Ag2Ti2SiGe (space group Pmn21), (100) surface, 5.7 Å film by r²SCAN → density of states within about 0.2 eV of the Fermi level 0.648 states/eV per atom
O'3-sodium nickel dioxide (space group C2/m, #12), (100) slab, 10.0 Å thick film by SevenNet-l3i5 (machine-learned potential) → surface energy 1.1 J/m²